Computed values

| compound | symmetry | case | theory | distance between O and its nearest Zr neighbour [angstrom] | O–Zr stretching force constant for the nearest Zr atom [eV/Å²] | 2nd shortest O-Zr interatomic distance around O [angstrom] | k_stretch(O–Zr) for the 2nd closest Zr atom to O [eV/Å²] | 3rd shortest O–Zr interatomic distance [angstrom] | k_stretch(O–Zr) for the 3rd nearest Zr [eV/Å²] |
|---|---|---|---|---|---|---|---|---|---|
| monoclinic ZrO2 | P21/c | fourfold O site | hybrid DFT (HSE06) | 2.15 | 3.5 | 2.18 | 2.9 | 2.24 | 1.4 |